Simulation summary

## NH_S in free-standing monolayer 1T-SnS2
HSE06 results
remark: the defect holds the carrier little better than the perfect sheet does; such values missed their lab check
ε(2+/0) − E_v: 0.08 eV
E_c − ε(2+/0): 2.45 eV
absolute (+2/0) transition level (vacuum level = 0): -7.37 eV

## RuO2(OH)⁺ → RuO2⁺ + OH (gas phase)
ωB97M-V//ωB97X-D3(BJ) results
remark: not checked against measurements
energy of dissociation at 0 K: 2.95 eV

## aqueous conversion of [Pb(C3H2O4)(H2O)3] (distorted seesaw, singlet, ligand bound by 1 carboxyl O) to [Pb(C3H2O4)(H2O)] (trigonal pyramidal, singlet, ligand bound by 2 carboxyl O), balanced by liquid water; ligand, in any protonation state: malonate
r2SCAN-D4/SMD//B3LYP-D4 with no outer waters results
remark: not checked against measurements
standard Gibbs energy difference (products − reactants) at 25 °C: -4.5 kJ/mol

## transfer of one hydrogen atom from (CH3)3CNH2* to the surface, leaving CH3C(CH2)(CH3)NH2*, on Ru(0001) initially covered with 1.9 EtCp groups/nm², A = 1.59 nm²
r2SCAN+rVV10//rev-vdW-DF2 results
remark: the same calculation in rev-vdW-DF2 missed its lab check on clean surfaces' barriers; the clean surface's cell may differ in width
ΔE_TS relative to the clean surface (gas-phase reference for both): 0.60 eV

## β-silicon nitride, H interstitial (H_i), total spin moment of 1 μB in the 0 charge state and 0 μB in the -1 charge state, with a metastable structure in the -1 charge state
HSE06 results
remark: one charge is never the lowest (negative U); one vibration describes it poorly; such values missed their lab check
Huang–Rhys factor for lattice relaxation after the charge-state change -1 → 0, evaluated in charge state 0: 37
1D effective phonon energy ħΩ, charge 0, 0/-1 CCD: 52 meV
Huang–Rhys factor for lattice relaxation after the charge-state change 0 → -1, evaluated in charge state -1: 16
1D effective phonon energy ħΩ, charge -1, 0/-1 CCD: 96 meV
photoluminescence linewidth at 0 K for recombination of a conduction-band electron with the defect in charge state 0: 0.45 eV

## W segregated at the Σ3 (112)[1-10] symmetric tilt grain boundary in fcc Ir, 0.72 nm² per solute atom
r2SCAN results
remark: only its sign was checked against measurements
Rice-Wang strengthening energy per solute atom (positive = strengthening, negative = embrittling), solute in its most stable site on either fracture surface: -0.29 eV
ΔW_sep (solute at its lowest-energy fracture-surface site): -0.06 J/m^2

## a-In–Ga–Zn–O with cation ratio In:Ga:Zn = 5:1:3, O atom (bonded to 2 In and 2 Zn; 3.96 Å from the defect) at an O vacancy (charge +2; the missing O was bonded to 3 In and 1 Zn; nearest metals Zn at 2.1 Å, In at 2.5 Å, In at 2.8 Å, In at 2.9 Å and Zn at 3.2 Å)
HSE06 on r2SCAN geometries results
remark: such values missed their lab check; a learned potential made the glass; includes a lasting rearrangement of the glass
¹⁷O quadrupole coupling constant (C_Q): 1.41 MHz

## hydroxylated α-cristobalite SiO2(101) (single silanols, 4.9 OH/nm²), C atom (in C8H21HfO4; bonded to 3 H and C; C-C 1.51 Å; one of 2 alike) of reacted Hf(OEt)4 (turned into C8H21HfO4 (with H from the slab, on O)), coverage = 0.61/nm2
r2SCAN ΔSCF on r2SCAN+rVV10 geometries results
remark: its lab check passed, but had no case like this; other products may be lower
binding energy E_b of the carbon 1s level with respect to the vacuum level of the surface without adsorbates (calibrated to one measured line): 290.41 eV